Within r2SCAN meta-GGA, Ge2SiC (P-4m2) is found to have a cell parameter a of 3.570 angstrom, a c of 5.146 angstrom, a mass per unit volume of 4.692 g/cc, a mean nearest-neighbor separation of 2.149 angstrom, a shortest center-to-vertex distance in the Si coordination polyhedron of 2.321 angstrom and a longest Si–X distance (X = first-shell neighbor) of 2.321 angstrom.